Relaxed structures from a DFT study of interstitial Be at the threading screw (c-type) dislocation in AlN (P63mc)

They can include metastable forms and reference structures, such as a clean host or a free molecule. Learned potentials proposed many of the starting structures, and made any amorphous part.

The defect in the dipole's cell (Al336BeN336, charge -2), relaxed in r2SCAN:
673
Lattice="17.0646 -18.8737 2.4891 20.2065 18.8737 -2.4891 0 0 9.9566" pbc="T T T"
N 26.656 11.678 -1.408
N 17.392 11.677 -1.321
N 15.865 14.35 -1.303
N 20.479 11.686 -1.192
N 23.57 11.688 -1.224
N 18.94 14.398 -1.069
Al 14.235 9.91 -1.027
N 22.035 14.395 -1.026
Al 26.678 9.87 -0.869
Al 15.799 7.236 -0.827
Al 25.117 7.182 -0.752
Al 17.358 9.89 -0.762
Al 15.81 12.563 -0.817
N 20.481 17.098 -0.76
Al 18.901 7.192 -0.651
Al 23.57 9.881 -0.685
Al 25.134 12.571 -0.662
Al 17.339 4.512 -0.564
Al 22.011 7.183 -0.627
Al 20.463 9.882 -0.648
Al 18.917 12.581 -0.605
Al 22.025 12.577 -0.557
Al 20.447 4.496 -0.48
Al 23.568 4.482 -0.542
Al 17.361 15.273 -0.468
Al 20.477 15.271 -0.358
N 34.427 1.802 -0.214
N 4.92 4.511 -0.101
Al 1.82 0.882 0.116
Al 4.912 0.885 0.106
N 31.375 1.923 0.065
N 7.983 4.628 0.098
Al 14.098 -0.918 0.193
Al 26.493 -0.929 0.151
Al 35.984 0.875 0.178
N 9.337 2.09 0.182
N 32.861 4.542 0.228
Al 7.951 0.932 0.259
Al 32.822 0.895 0.331
N 9.598 7.224 0.395
Al 15.757 -3.58 0.486
Al 6.46 3.604 0.487
N 11.16 9.914 0.529
N 11.069 -4.508 0.606
N 29.798 -4.517 0.636
N 11.157 4.523 0.586
Al 29.592 -1.298 0.667
Al 11.063 1.512 0.676
N 29.725 4.504 0.676
Al 28.093 -3.777 0.831
Al 12.661 -3.529 0.825
Al 7.981 6.365 0.804
N 12.708 7.224 0.754
Al 26.601 -6.331 0.853
Al 31.334 3.534 0.927
Al 9.451 3.789 0.885
N 28.189 7.188 0.876
N 14.264 9.916 0.875
N 12.867 1.978 1.034
N 26.641 9.873 1.03
N 7.993 -4.49 1.067
N 26.606 4.494 1.104
N 14.274 4.569 1.092
N 15.814 7.222 1.074
N 25.08 7.187 1.144
N 17.376 9.89 1.136
N 15.852 12.575 1.077
Al 11.135 -6.294 1.184
N 31.366 -1.862 1.161
N 9.576 -1.735 1.238
N 28.167 1.762 1.201
Al 11.118 6.327 1.162
N 18.9 7.181 1.249
N 23.551 9.89 1.215
N 25.109 12.591 1.24
Al 9.577 -9.003 1.324
Al 29.749 -6.269 1.263
N 17.333 4.481 1.336
Al 29.781 6.265 1.279
N 21.993 7.18 1.275
Al 12.676 9.024 1.309
N 20.463 9.886 1.252
N 18.94 12.589 1.294
N 22.023 12.593 1.342
N 4.924 -4.481 1.363
N 20.429 4.474 1.421
N 23.528 4.476 1.36
N 17.43 15.29 1.427
Al 9.575 -3.62 1.521
N 6.45 -1.776 1.543
N 25.039 1.779 1.521
Al 28.205 3.586 1.537
Al 28.227 8.966 1.469
Al 14.236 11.719 1.467
N 20.5 15.293 1.54
Al 8.027 -6.308 1.56
Al 31.347 -3.607 1.636
N 15.751 1.757 1.572
N 21.955 1.774 1.648
Al 12.698 3.699 1.555
Al 26.663 6.285 1.628
Al 14.233 6.361 1.57
Al 15.789 9.022 1.619
N 3.377 -1.774 1.691
N 34.407 -1.76 1.69
N 18.855 1.774 1.653
Al 25.113 8.973 1.72
Al 26.666 11.641 1.675
Al 17.33 6.305 1.808
Al 23.555 6.285 1.849
Al 18.903 8.985 1.802
Al 22.011 8.98 1.836
Al 17.367 11.678 1.758
Al 15.834 14.358 1.763
Al 6.486 -3.612 1.931
Al 15.762 3.617 1.908
Al 25.106 3.598 1.928
Al 20.445 6.29 1.904
Al 20.471 11.675 1.885
Al 23.574 11.673 1.854
N 17.269 -0.925 1.976
N 20.365 -0.922 1.95
N 23.413 -0.932 1.95
N 26.32 -0.939 1.99
N 1.814 0.922 2.017
N 4.917 0.931 2.012
Al 18.937 14.364 2.01
Al 3.379 -3.605 2.097
N 14.073 -0.972 2.112
N 7.957 0.946 2.125
Al 26.562 0.879 2.146
N 35.961 0.923 2.076
Al 18.874 3.605 2.062
Al 21.988 3.598 2.066
Al 22.037 14.367 2.052
N 18.847 -3.613 2.241
N 21.952 -3.621 2.243
Al 7.894 -0.881 2.237
Al 10.674 -0.701 2.214
Be 29.068 0.859 2.195
Al 14.122 0.954 2.183
N 18.876 -14.378 2.347
N 29.082 -0.706 2.26
Al 17.298 0.915 2.323
Al 20.41 0.912 2.342
Al 23.514 0.906 2.304
N 32.755 0.937 2.26
Al 20.513 17.063 2.314
N 15.758 -14.378 2.447
N 20.414 -6.302 2.422
N 15.738 -3.617 2.382
N 25.062 -3.637 2.37
Al 1.819 -0.912 2.404
Al 4.912 -0.911 2.355
Al 32.739 -0.948 2.37
Al 35.965 -0.917 2.418
N 10.98 1.016 2.443
N 6.48 3.628 2.393
N 17.317 -11.691 2.523
N 20.426 -11.681 2.487
N 18.868 -8.994 2.516
N 21.973 -8.981 2.542
N 17.309 -6.302 2.484
N 23.528 -6.313 2.505
N 23.522 -11.641 2.601
N 15.766 -9.003 2.634
Al 18.832 -1.782 2.645
Al 21.907 -1.786 2.644
N 14.21 -11.67 2.703
N 25.095 -8.991 2.718
N 14.205 -6.341 2.69
N 12.633 -3.681 2.73
N 28.167 -3.719 2.68
Al 27.805 -1.877 2.739
Al 15.72 -1.766 2.718
Al 24.913 -1.794 2.732
Al 3.361 1.782 2.693
N 9.554 3.711 2.744
N 8.027 6.34 2.704
N 26.638 -6.329 2.754
Al 34.371 1.745 2.84
Al 6.443 1.792 2.785
N 31.266 3.638 2.835
Al 17.321 -15.302 2.898
Al 20.427 -15.295 2.869
N 12.646 -8.995 2.891
Al 20.406 -4.483 2.891
Al 18.875 -12.602 3.041
N 11.084 -11.676 3.003
Al 17.313 -4.482 2.956
Al 23.506 -4.492 2.957
Al 9.494 1.866 3.049
Al 4.909 4.489 2.975
Al 14.208 -15.312 3.064
Al 15.772 -12.607 3.147
Al 21.971 -12.583 3.082
Al 17.329 -9.906 3.147
Al 20.422 -9.889 3.104
Al 18.871 -7.189 3.062
Al 21.965 -7.178 3.079
N 11.088 -6.307 3.085
N 11.159 6.298 3.062
Al 23.513 -9.862 3.213
N 9.538 -8.994 3.222
Al 15.786 -7.211 3.193
N 29.795 -6.243 3.166
Al 14.235 -4.543 3.174
Al 26.604 -4.514 3.221
Al 7.978 4.539 3.229
N 29.734 6.292 3.181
N 12.711 8.997 3.209
Al 14.231 -9.898 3.333
Al 25.065 -7.187 3.252
Al 12.719 -1.96 3.319
Al 32.867 4.488 3.277
Al 12.677 -12.588 3.395
N 9.435 -3.724 3.39
Al 31.257 1.855 3.35
N 28.064 3.715 3.426
N 28.196 8.982 3.369
N 14.271 11.707 3.365
Al 26.638 -9.852 3.461
Al 12.68 -7.212 3.481
N 7.968 -6.332 3.461
N 31.45 -3.576 3.534
N 12.663 3.539 3.452
N 14.245 6.289 3.465
N 26.606 6.328 3.53
Al 9.567 7.218 3.465
N 15.808 8.993 3.518
Al 11.125 -9.908 3.629
Al 28.198 -7.149 3.56
N 25.088 8.991 3.619
Al 11.128 9.927 3.607
N 26.649 11.663 3.575
Al 11.105 -4.525 3.673
Al 29.772 -4.411 3.732
N 29.508 1.275 3.722
Al 11.073 4.52 3.684
Al 29.737 4.483 3.744
N 17.342 6.278 3.707
N 18.914 8.974 3.701
N 22.006 8.979 3.737
N 17.393 11.673 3.655
N 15.889 14.365 3.656
Al 9.573 -7.221 3.844
N 6.45 -3.576 3.841
N 10.967 -1.358 3.808
N 15.774 3.572 3.799
N 25.056 3.577 3.84
N 20.441 6.274 3.804
N 23.531 6.277 3.752
Al 12.663 7.218 3.843
N 20.481 11.682 3.786
N 23.568 11.692 3.754
Al 28.219 7.184 3.948
N 18.961 14.382 3.91
N 3.372 -3.576 3.996
N 26.509 0.858 4.023
N 18.871 3.579 3.96
N 21.966 3.575 3.966
Al 14.227 9.918 3.951
N 22.047 14.394 3.953
N 7.921 -0.861 4.083
Al 29.525 -0.64 4.123
N 14.109 0.872 4.096
Al 14.191 4.505 4.146
Al 15.773 7.209 4.15
Al 26.671 9.864 4.113
Al 15.816 12.571 4.147
Al 7.982 -4.601 4.184
Al 9.297 -2.058 4.212
N 17.287 0.881 4.216
N 20.396 0.881 4.241
N 23.48 0.873 4.206
Al 27.921 2.029 4.221
Al 26.61 4.573 4.216
Al 25.094 7.206 4.228
Al 17.35 9.883 4.214
N 20.537 17.096 4.216
N 1.849 -0.877 4.3
N 4.911 -0.874 4.253
N 36.067 -0.872 4.306
N 33.067 -0.841 4.282
Al 12.441 1.776 4.251
Al 18.887 7.188 4.326
Al 20.458 9.88 4.331
Al 23.563 9.888 4.294
Al 25.134 12.574 4.316
Al 4.925 -4.51 4.442
Al 17.306 4.503 4.411
Al 23.536 4.495 4.439
Al 21.998 7.187 4.353
Al 18.921 12.571 4.375
Al 22.026 12.578 4.422
N 18.857 -1.814 4.543
N 21.943 -1.818 4.543
Al 20.427 4.497 4.498
Al 17.395 15.262 4.509
N 15.785 -1.824 4.613
N 25.024 -1.819 4.628
N 28.071 -1.839 4.619
Al 31.522 -1.791 4.622
N 3.398 1.812 4.593
Al 15.692 1.812 4.591
Al 25.05 1.798 4.637
Al 20.493 15.269 4.618
Al 6.454 -1.809 4.682
Al 34.526 -1.818 4.748
N 6.532 1.815 4.686
Al 18.845 1.812 4.723
Al 21.959 1.808 4.728
N 34.458 1.833 4.735
N 17.318 -15.268 4.798
N 20.434 -15.262 4.769
N 20.416 -4.506 4.79
Al 3.383 -1.811 4.777
N 18.879 -12.582 4.941
N 17.314 -4.512 4.855
N 23.533 -4.51 4.858
N 9.709 1.868 4.907
N 4.945 4.503 4.877
N 14.191 -15.275 4.961
N 15.761 -12.587 5.047
N 21.989 -12.567 4.984
N 17.326 -9.904 5.047
N 20.432 -9.886 5.005
N 18.873 -7.201 4.962
N 21.983 -7.19 4.98
Al 20.406 -0.881 5.034
N 23.542 -9.867 5.113
N 15.782 -7.236 5.091
N 25.105 -7.189 5.15
N 14.259 -4.622 5.069
N 26.675 -4.493 5.113
Al 17.326 -0.878 5.05
Al 23.489 -0.875 5.055
Al 26.611 -0.884 5.088
Al 1.836 0.884 5.092
Al 4.949 0.883 5.094
Al 36.004 0.882 5.144
N 8.06 4.526 5.119
Al 17.311 -17.101 5.211
N 14.209 -9.892 5.232
N 12.91 -2.082 5.152
Al 14.294 -0.922 5.222
Al 8.141 0.928 5.188
N 31.449 1.986 5.215
N 32.889 4.574 5.173
N 12.648 -12.564 5.289
Al 18.872 -3.58 5.321
Al 21.971 -3.582 5.319
Al 32.933 0.914 5.322
Al 18.872 -14.401 5.424
N 26.672 -9.867 5.36
N 12.65 -7.216 5.383
Al 15.781 -3.597 5.448
Al 25.075 -3.575 5.447
N 9.61 7.211 5.363
Al 15.759 -14.414 5.521
N 11.094 -9.898 5.53
N 28.242 -7.169 5.457
Al 20.424 -6.279 5.501
Al 6.484 3.587 5.481
N 11.157 9.902 5.506
Al 17.326 -11.708 5.6
Al 20.424 -11.689 5.565
Al 18.877 -8.992 5.593
Al 21.972 -8.973 5.623
Al 17.332 -6.292 5.559
Al 23.528 -6.275 5.59
N 11.092 -4.514 5.57
N 29.825 -4.417 5.632
N 11.177 4.519 5.577
N 29.71 4.502 5.644
Al 23.514 -11.659 5.689
Al 15.791 -9.015 5.715
N 9.544 -7.21 5.745
Al 11.188 -1.495 5.655
N 12.704 7.209 5.739
Al 14.227 -11.699 5.778
Al 25.082 -8.967 5.797
Al 14.265 -6.357 5.784
Al 26.642 -6.26 5.822
Al 28.184 -3.44 5.765
Al 9.583 3.543 5.805
Al 8.021 6.309 5.775
N 28.185 7.203 5.849
Al 12.797 -3.778 5.86
Al 29.726 1.32 5.859
Al 31.396 3.688 5.933
N 14.263 9.9 5.85
Al 12.678 -9.011 5.97
N 9.387 -1.967 6.023
N 27.948 1.952 6.044
N 14.261 4.5 6.028
N 15.807 7.2 6.045
N 26.65 9.896 6.013
N 15.864 12.539 6.045
Al 11.121 -11.703 6.086
N 7.982 -4.558 6.088
N 26.591 4.55 6.117
N 25.074 7.209 6.127
N 17.378 9.874 6.112
Al 11.133 -6.315 6.15
Al 29.742 -6.214 6.222
N 12.674 1.75 6.195
Al 11.115 6.305 6.152
N 18.902 7.177 6.227
N 20.464 9.886 6.232
N 23.552 9.901 6.194
N 25.119 12.604 6.216
Al 9.578 -9.009 6.3
N 4.927 -4.476 6.341
N 17.334 4.484 6.314
N 23.529 4.471 6.339
Al 29.775 6.278 6.252
N 21.994 7.181 6.254
Al 12.676 9.012 6.286
N 18.939 12.585 6.275
N 22.026 12.597 6.321
N 20.434 4.473 6.399
Al 28.232 8.981 6.449
Al 14.239 11.698 6.437
N 17.415 15.281 6.409
Al 9.556 -3.686 6.546
N 31.611 -1.791 6.538
N 25.074 1.74 6.54
N 15.8 1.784 6.495
Al 12.676 3.633 6.484
Al 14.227 6.317 6.524
N 20.5 15.294 6.516
Al 8.022 -6.35 6.564
N 34.58 -1.788 6.644
N 6.505 -1.747 6.578
N 18.874 1.776 6.625
N 21.972 1.768 6.63
Al 28.177 3.659 6.592
Al 26.655 6.326 6.628
Al 15.787 9.005 6.592
Al 31.393 -3.617 6.659
N 3.409 -1.771 6.677
Al 25.116 8.993 6.702
Al 17.373 11.658 6.737
Al 26.688 11.676 6.653
Al 17.332 6.304 6.786
Al 23.558 6.285 6.829
Al 18.906 8.98 6.78
Al 22.014 8.982 6.815
Al 23.581 11.683 6.833
Al 15.863 14.291 6.765
Al 6.495 -3.608 6.911
N 20.412 -0.923 6.932
N 23.513 -0.933 6.944
Al 15.769 3.62 6.885
Al 25.111 3.589 6.907
Al 20.447 6.289 6.883
Al 20.474 11.676 6.864
N 26.704 -0.997 7.016
N 17.322 -0.925 6.955
N 1.847 0.924 6.994
N 4.964 0.933 6.99
Al 18.88 3.606 7.037
Al 21.994 3.595 7.048
Al 18.936 14.367 6.987
Al 22.042 14.372 7.03
N 17.35 -17.06 7.11
Al 3.389 -3.603 7.08
N 14.29 -0.932 7.085
Al 30.226 -0.607 7.131
N 36.015 0.926 7.051
N 8.168 0.981 7.109
N 18.867 -3.613 7.221
N 21.974 -3.62 7.218
Al 8.134 -0.945 7.182
Al 11.563 0.734 7.175
Al 14.35 0.895 7.194
Al 26.712 0.911 7.154
N 32.935 0.94 7.199
N 18.889 -14.377 7.324
N 25.09 -3.637 7.339
Al 4.958 -0.908 7.338
Al 33.084 -0.9 7.345
Al 17.338 0.917 7.297
Al 20.43 0.911 7.323
Al 23.542 0.905 7.3
Al 20.506 17.059 7.3
N 15.772 -14.369 7.422
N 20.424 -6.302 7.401
N 15.763 -3.619 7.353
N 11.276 -0.983 7.41
Al 1.858 -0.91 7.386
Al 36.059 -0.913 7.408
N 6.502 3.623 7.377
N 17.325 -11.689 7.5
N 20.437 -11.684 7.466
N 18.875 -8.995 7.494
N 21.984 -8.988 7.522
N 17.318 -6.305 7.46
N 23.538 -6.306 7.488
N 23.547 -11.67 7.585
N 15.772 -8.998 7.614
Al 18.871 -1.782 7.627
Al 21.968 -1.786 7.619
N 14.219 -11.66 7.677
N 25.102 -8.993 7.693
N 14.221 -6.328 7.685
N 26.657 -6.325 7.71
N 12.692 -3.694 7.718
N 28.227 -3.655 7.692
Al 15.798 -1.784 7.74
Al 25.092 -1.78 7.659
Al 3.392 1.784 7.668
Al 6.517 1.774 7.72
N 9.611 3.692 7.711
N 8.039 6.348 7.667
Al 20.442 -15.294 7.846
N 29.791 1.172 7.779
Al 34.452 1.777 7.842
N 31.343 3.732 7.795
Al 17.333 -15.297 7.874
N 12.648 -8.988 7.869
Al 17.329 -4.487 7.931
Al 20.424 -4.482 7.869
Al 23.528 -4.478 7.941
Al 14.228 -15.291 8.035
Al 18.882 -12.601 8.02
N 11.087 -11.673 7.988
Al 18.879 -7.19 8.04
Al 12.751 -1.848 8.015
Al 4.922 4.482 7.957
Al 15.78 -12.599 8.123
Al 21.983 -12.591 8.063
Al 17.334 -9.903 8.126
Al 20.429 -9.891 8.083
Al 21.975 -7.18 8.058
N 11.093 -6.281 8.051
N 29.786 -6.283 8.125
N 11.163 6.316 8.053
Al 23.526 -9.878 8.189
N 9.543 -8.976 8.201
Al 15.795 -7.208 8.179
Al 25.08 -7.184 8.219
Al 14.266 -4.526 8.201
Al 26.63 -4.504 8.152
Al 28.199 -1.909 8.25
Al 31.38 1.898 8.204
Al 8.007 4.55 8.158
N 29.739 6.29 8.15
N 12.715 9.001 8.186
Al 14.236 -9.89 8.312
Al 9.521 1.972 8.303
Al 32.915 4.522 8.293
N 28.199 8.978 8.348
N 14.277 11.687 8.34
Al 12.696 -12.564 8.375
Al 26.638 -9.867 8.436
N 9.587 -3.52 8.444
N 12.817 3.737 8.354
N 14.287 6.342 8.425
Al 9.568 7.217 8.449
Al 12.683 -7.202 8.455
Al 28.192 -7.166 8.536
N 8.008 -6.274 8.458
N 31.46 -3.745 8.513
N 28.19 3.567 8.481
N 26.638 6.284 8.522
N 15.823 9.005 8.493
Al 11.126 -9.899 8.61
Al 11.144 4.532 8.642
N 25.099 8.981 8.599
Al 11.126 9.91 8.586
Al 11.177 -4.504 8.669
Al 29.779 -4.492 8.709
Al 29.806 4.485 8.738
N 17.357 6.285 8.689
N 23.545 6.268 8.727
N 18.92 8.976 8.681
N 22.011 8.977 8.715
Al 9.59 -7.201 8.835
N 6.478 -3.561 8.801
N 29.908 -1.308 8.783
N 11.278 1.381 8.779
N 15.807 3.585 8.795
N 25.088 3.558 8.8
N 20.452 6.273 8.783
Al 12.68 7.228 8.81
N 18.894 3.578 8.937
N 21.989 3.572 8.946
Al 28.231 7.176 8.935
N 3.385 -3.575 8.978
N 14.328 0.875 9.042
Al 8.063 -4.492 9.142
N 8.143 -0.86 9.097
N 26.707 0.833 9.057
Al 14.274 4.609 9.144
N 4.963 -0.874 9.231
N 33.013 -0.876 9.199
N 17.346 0.881 9.197
N 20.429 0.881 9.221
N 23.539 0.872 9.193
Al 28.456 1.73 9.19
Al 12.952 2.07 9.178
Al 26.681 4.481 9.177
Al 31.547 -1.997 9.257
Al 9.812 -1.764 9.256
N 1.854 -0.881 9.284
N 36.041 -0.885 9.305
Al 4.952 -4.497 9.418
N 24.989 -1.853 9.54
N 18.83 -1.812 9.525
N 21.926 -1.822 9.512
Al 6.56 -1.803 9.596
N 15.704 -1.808 9.641
N 3.371 1.812 9.567
N 6.454 1.831 9.616
Al 15.802 1.817 9.632
Al 25.16 1.79 9.579
N 20.449 -15.26 9.746
Al 3.41 -1.809 9.748
Al 18.887 1.813 9.709
Al 22 1.804 9.705
N 17.337 -15.261 9.775
N 17.289 -4.502 9.833
N 20.404 -4.504 9.769
N 23.516 -4.515 9.84
Al 34.474 -1.816 9.753
N 14.224 -15.253 9.939
N 18.883 -12.578 9.92
N 18.863 -7.195 9.941
N 12.524 -1.855 9.873
N 15.77 -12.573 10.024
N 21.993 -12.573 9.963
N 17.321 -9.891 10.026
N 20.428 -9.886 9.983
N 21.973 -7.193 9.957
N 26.591 -4.622 10.048
Al 17.288 -0.876 10.039
Al 20.394 -0.884 10.008
Al 23.478 -0.892 10.007
N 23.534 -9.877 10.086
N 15.758 -7.201 10.075
N 25.081 -7.226 10.12
N 14.178 -4.517 10.092
N 27.901 -2.081 10.085
Al 17.347 -17.092 10.19
N 14.21 -9.876 10.21
N 12.671 -12.54 10.271
N 26.667 -9.875 10.339
Al 18.857 -3.578 10.298
Al 21.96 -3.582 10.298
Al 18.886 -14.396 10.402
N 12.636 -7.202 10.352
N 28.228 -7.194 10.443
Al 25.067 -3.592 10.416
Al 15.783 -14.397 10.502
Al 20.427 -11.689 10.543
N 11.094 -9.89 10.507
Al 17.321 -6.281 10.541
Al 20.417 -6.278 10.478
Al 17.331 -11.697 10.579
Al 18.875 -8.987 10.572
Al 21.969 -8.975 10.598
Al 23.52 -6.284 10.56
Al 23.517 -11.665 10.658
Al 15.784 -8.992 10.694
N 9.547 -7.2 10.732
Al 14.241 -11.679 10.762
Al 25.069 -8.988 10.774
Al 14.224 -6.3 10.756
Al 12.677 -8.996 10.947
Al 11.127 -11.696 11.06
N 17.332 -17.066 12.09
